bare Cu(111), reaction CH3S* + H2O → MeSH + OH* at a full inhibitor layer of methanethiol (bound by MeSH → CH3S* + ½ H2; 6.1 per nm²), 1.48 nm² cell
functional: optB88-vdW//r2SCAN+rVV10
remark: r2SCAN+rVV10 missed its lab check on layers' densities and losses
ΔE$_{rxn}$ (separated reactants → adsorbed products): 0.62 eV
reaction energy to the fully separated products, referenced to the separated reactants: 0.99 eV
desorption energy E$_{des}$ of the gas-phase product: 0.37 eV

glassy Si$_3$N$_4$, reaction Si-N + H2 → Si-H + H-N of one molecule with one Si-N bond, bond selected as typical, Si–N distance 1.75 Å, first shell of 4 N for the attacked Si and 3 Si for the leaving N, Si–N–Si angles involving the bond 113°, 123°
functional: PBE0-D3(BJ) on r2SCAN+rVV10 geometries
remark: the same calculation in r2SCAN+rVV10 missed its lab check on reaction energies; a learned potential made the glass; the attacked bond doesn't fully break
energy of the product minus that of the free molecule plus the empty glass: 0.89 eV

CH$_2$N* → CH$_2$* + N* on Rh(111)
functional: optB88-vdW//rev-vdW-DF2
remark: not checked against measurements
reaction energy relative to isolated adsorbed species, without coadsorbate interactions: 0.10 eV

CF$_3$C(O)CC(CF)O_ads → CC(O)CC(CF$_3$)O_ads + F_ads on aluminum-terminated theta-phase CuAl$_2$(001)
functional: optB88-vdW//rev-vdW-DF2
remark: not checked against measurements; the surface itself rearranges
reaction energy relative to isolated adsorbed species, without coadsorbate interactions: -1.92 eV

otherwise H-terminated Si(001)-(2×1), reaction Si2H6(g) → SiH3* + SiH3* (dissociative adsorption; SiH3 goes to the Sb atom and SiH3 to the Si atom) at the two atoms of one dimer (bare Si and bare Sb), 2.36 nm² supercell
functional: HSE06-D3(BJ)//r2SCAN+rVV10
remark: not checked against measurements; other bonds change too; the surface rearranged as it relaxed
reaction energy from separated reactants to product: -0.54 eV

a-HfO$_2$ surface, OH coverage 6.7 nm⁻², reaction O-H* + Ta(NMe2)5 → O-Ta(NMe2)4* + HNMe2 (first ligand exchange), 1.19 nm² supercell
functional: RPBE//r2SCAN+rVV10
remark: not checked against measurements; one patch of a glass that a learned potential made
reaction energy with both reactants and products at infinite separation: 0.06 eV
ΔE$_{rxn}$ from the separated reactants to the separated products, at the most favourable site found: -0.32 eV
energy of the adsorbed products relative to the separated reactants, before desorption: 1.26 eV
desorption energy E$_{des}$ (gaseous product): -1.20 eV

otherwise clean Si(001)-(2×1) with one subsurface C atom directly below the reaction site, reaction Cl* + H* → HCl(g) (recombinative desorption) at the two atoms of one dimer (Si-Cl and Si-H), 2.36 nm² supercell
functional: rev-vdW-DF2//r2SCAN+rVV10
remark: not checked against measurements
E$_{rxn}$ to fully separated products: 2.86 eV

the reaction AlFI* → AlI* + F* on Al/Rh-terminated RhAl(110)
functional: r2SCAN+rVV10//rev-vdW-DF2
remark: this method puts whole depositions too far uphill; a pose with a barely broken bond is lower
reaction energy relative to isolated adsorbed species, without coadsorbate interactions: 0.81 eV

bare MgO(100), etch step *Mg + *OH + HCl(g) → *Mg-Cl + H2O(g) (HCl turning OH into H2O; once the site has reacted with 1 HCl), 1.41 nm² cell
functional: r2SCAN+rVV10
remark: not checked against measurements; the product is barely a minimum
reaction energy before product desorption (relative to isolated reactants): 0.28 eV
desorption energy E$_{des}$ of the volatile product: 0.30 eV

the reaction SiF3* → SiF2* + F* on Si-terminated tetragonal WSi2(112)
functional: RPBE//rev-vdW-DF2
remark: not checked against measurements
reaction energy relative to isolated adsorbed species, without coadsorbate interactions: 0.12 eV

hydroxylated rutile SnO$_2$(110) with terminal OH at 4.7 nm⁻² and bridging OH at 4.7 nm⁻², reaction O-H* + HfCl4 → O-HfCl3* + HCl (first ligand exchange), 1.29 nm² supercell
functional: HSE06-D3(BJ)//r2SCAN+rVV10
remark: not checked against measurements; sensitive to the slab's thickness
reaction energy with both reactants and products at infinite separation: -1.00 eV
energy of the adsorbed products relative to the separated reactants, before desorption: -1.42 eV
desorption energy E$_{des}$ (gaseous product): 0.41 eV

the reaction (Cp)* → CHCHCHCHCH* on Ir(111)
functional: rev-vdW-DF2
remark: not checked against measurements
reaction energy relative to isolated adsorbed species, without coadsorbate interactions: 0.11 eV

surface reaction Mo(OH)Cl(ads) → Mo(OH)(ads) + Cl(ads) on the Mo/N-terminated (001) plane of β-Mo$_2$N
functional: rev-vdW-DF2
remark: this method puts whole depositions too far uphill
reaction energy relative to isolated adsorbed species, without coadsorbate interactions: 0.46 eV

the reaction SiI3CH2CHCH2* → CH2CHCH2* + SiI3* on Si-terminated PtSi(011) (axes b < a < c)
functional: rev-vdW-DF2
remark: not checked against measurements; a pose with a barely broken bond is lower
reaction energy relative to isolated adsorbed species, without coadsorbate interactions: -0.56 eV

reaction HMe-amd* → Me-amd* + H* on Si-terminated MnP-type RhSi(011) (axes b < a < c), HMe-amd: N,N'-dimethylacetamidine, Me-amd: N,N'-dimethylacetamidinate
functional: rev-vdW-DF2
remark: not checked against measurements
reaction energy relative to isolated adsorbed species, without coadsorbate interactions: -0.14 eV

I atom transfer from adsorbed SiFI to the Si-terminated (112) surface of tetragonal MoSi$_2$, leaving SiF*
functional: RPBE//rev-vdW-DF2
remark: not checked against measurements; the surface itself rearranges
reaction energy relative to isolated adsorbed species, without coadsorbate interactions: -0.32 eV